{"formula": "Al₂O₃/As-terminated In₀.₅Ga₀.₅As(001)", "case": "added O atom (bonded to 1 H at 0.96 Å and 2 Al at 1.84 to 1.98 Å; 0.7 Å into the amorphous Al2O3 from the interface) at an As dangling bond (backed by one Al, one Ga and one In) with added OH (charge -2; 0.1 Å into the In0.5Ga0.5As from the interface) in a stack", "xc": "HSE06 ΔSCF", "remark": "atoms' shifts narrowly missed their lab check; one small model of the interface; the alloy is an ordered stand-in; the passivant doesn't stay bonded at the defect; the defect has rebonded away from its first site", "core-level shift (CLS) of O 1s from its mean binding energy inside the pristine (defect-free) amorphous Al₂O₃ [eV]": -0.55}
{"formula": "amorphous indium gallium oxide with an atomic In:Ga ratio of 2:1", "case": "O atom (neighbours Ga at 1.97 Å (which has 4 O), In at 2.17 Å (5 O), In at 2.22 Å (6 O), In at 2.24 Å (5 O); 2.65 Å from the defect) at an O vacancy (charge 0; the missing O was bonded to 4 In; nearest metals In at 1.8 Å, In at 1.9 Å, In at 2.4 Å, In at 2.5 Å and Ga at 3.5 Å)", "xc": "LAK ΔSCF on r2SCAN geometries", "remark": "not checked against measurements; a learned potential made the glass", "EB(O 1s) − ⟨EB(O 1s, defect-free film)⟩ [eV]": 0.69}
{"formula": "hafnium orthosilicate", "sg": "#141", "case": "P(Si)-Vac(Hf) associate, charge -1, atom: O with 1 O at 1.49 Å and 1 Si at 1.70 Å, 1.9 Å from the defect", "xc": "HSE06 ΔSCF on r2SCAN geometries", "remark": "such values missed their lab check", "O 1s binding energy shift with respect to the pristine bulk [eV]": 1.82}
{"formula": "β-gallia", "sg": "#12", "case": "Ca(Ga)-Si(Ga) associate, charge 0, on the Ga site with 6 O at 1.94 to 2.07 Å and the Ga site with 4 O at 1.84 to 1.87 Å, atom: O with 1 Si at 1.61 Å, 1 Ga at 1.85 Å and 1 Ca at 2.23 Å, 1.6 Å from the defect", "xc": "r2SCAN ΔSCF", "remark": "such values missed their lab check", "ΔEB(O 1s) relative to the same site in the perfect lattice [eV]": 0.46, "ΔEB(O 1s) relative to the perfect-crystal O site average [eV]": 0.58, "initial-state component of the oxygen 1s XPS chemical shift, referenced to the same crystallographic site in the defect-free host [eV]": -0.06, "final-state term of the O 1s CLS (referenced to the equivalent site in the defect-free bulk) [eV]": 0.52}
{"formula": "amorphous gallium zinc oxide with an atomic Ga:Zn ratio of 1:2", "case": "O atom (of a hydroxyl; neighbours Ga at 1.85 Å (which has 4 O), Zn at 2.00 Å (4 O), Zn at 2.32 Å (5 O); H at 1.002 Å; 1.0 Å from the defect) at interstitial H (charge +1; as a hydroxyl; nearest metals Zn at 2.2 Å, Ga at 2.5 Å, Zn at 2.5 Å, Zn at 2.9 Å and Ga at 3.0 Å)", "xc": "HSE06 ΔSCF on r2SCAN geometries", "remark": "a learned potential made the glass; without the cell's charged background, about 0.2 eV higher per unit of positive charge", "EB(O 1s) − ⟨EB(O 1s, defect-free film)⟩ [eV]": 1.13}
{"formula": "HfO2/SiO2 on Si0.75Ge0.25(001) strained to Si", "case": "O atom (bonded to 2 Si at 1.66 to 1.67 Å with an angle of 166°; 3.3 Å from the defect's centre; 2.8 Å into the amorphous SiO2 from the Si0.75Ge0.25/SiO2 interface at the channel's lower face) at a Si dangling bond (backed by two Ge and one Si) with Sb in place of the Si (charge 0; 0.2 Å into the Si0.75Ge0.25 from the Si0.75Ge0.25/SiO2 interface at the channel's lower face) in a stack", "xc": "PBEsol ΔSCF on HSE06 geometries", "remark": "atoms' shifts narrowly missed their lab check; one small model of the interface; the alloy is an ordered stand-in", "O 1s CLS vs. the same atom with the defect absent [eV]": -0.14, "initial-state contribution to the O 1s core-level shift relative to the same atom without the defect [eV]": -0.01, "final-state contribution to the O 1s core-level shift relative to the same atom without the defect [eV]": -0.13}
{"formula": "amorphous indium zinc oxide with an atomic In:Zn ratio of 2:1", "case": "O atom (neighbours Zn at 2.04 Å (which has 4 O), In at 2.07 Å (5 O), In at 2.11 Å (5 O), Zn at 2.15 Å (4 O); 3.03 Å from the defect) at interstitial H (charge -1; as H on metal; nearest metals Zn at 1.6 Å, Zn at 2.4 Å, In at 2.7 Å, In at 3.3 Å and In at 3.4 Å)", "xc": "HSE06 ΔSCF on r2SCAN geometries", "remark": "not checked against measurements; a learned potential made the glass; usually not the lowest form at this charge; without the cell's charged background, about 0.2 eV higher per unit of positive charge", "EB(O 1s) − ⟨EB(O 1s, defect-free film)⟩ [eV]": 0.42}
{"formula": "pristine InP (110) facet", "case": "O atom (in O3Ru; bonded to Ru, and to P of the surface) of reacted RuO4 (split into O3Ru (on In and P) and O (on In and P)), coverage 0.68 per nm²", "xc": "HSE06 ΔSCF on r2SCAN+rVV10 geometries", "remark": "not checked against measurements; other products may be lower", "O 1s BE shift (reference: O attached to Ru in RuO₄ vapor) [eV]": -3.40}
{"formula": "SiO2 on Si(001) (model 3)", "case": "O atom (bonded to 2 Si at 1.62 to 1.64 Å with an angle of 146°; 4.3 Å from the defect's centre; 0.5 Å into the amorphous SiO2 from the interface) at a Si vacancy with added 2 H (charge -1; spin moment 1 μB; 3.4 Å into the Si from the interface) in a stack", "xc": "PBEsol ΔSCF on HSE06 geometries", "remark": "atoms' shifts narrowly missed their lab check; one small model of the interface; the mean of any spin-split line", "O 1s CLS vs. the same atom with the defect absent [eV]": -0.29}
{"formula": "amorphous oxide with a metal composition of In:Ga:Zn = 2:1:1", "case": "hydroxyl's O at an O vacancy holding two H (charge +2)", "xc": "r2SCAN ΔSCF", "remark": "a learned potential made the glass; without the cell's charged background, about 0.2 eV higher per unit of positive charge; some sites include a lasting rearrangement of the glass", "O 1s XPS binding-energy shift from the element's mean in the defect-free film (8-site average) [eV]": 1.68, "XPS binding-energy shift of O 1s from the oxygen average in the defect-free film (lowest value among 8 sites) [eV]": 1.20, "maximum ΔEB(O 1s) over 8 sites, referenced to the mean for O in the defect-free film [eV]": 2.13}
{"formula": "gaseous nitric acid (HNO3)", "case": "O atom (bonded to H and N), isolated molecule", "xc": "all-electron r2SCAN ΔSCF on r2SCAN+rVV10 geometries", "oxygen 1s core-electron binding energy shift (ΔCEBE) from O bonded to 2 H in gaseous H₂O [eV]": 1.28}
{"formula": "amorphous oxide with a metal composition of In:Ga:Zn = 5:1:6", "case": "hydroxyl's O at an O vacancy holding two H (charge +2)", "xc": "LAK ΔSCF on r2SCAN geometries", "remark": "a learned potential made the glass; without the cell's charged background, about 0.2 eV higher per unit of positive charge; some sites include a lasting rearrangement of the glass", "O 1s XPS binding-energy shift from the element's mean in the defect-free film (7-site average) [eV]": 1.46, "XPS binding-energy shift of O 1s from the oxygen average in the defect-free film (lowest value among 7 sites) [eV]": 1.00, "maximum ΔEB(O 1s) over 7 sites, referenced to the mean for O in the defect-free film [eV]": 1.86}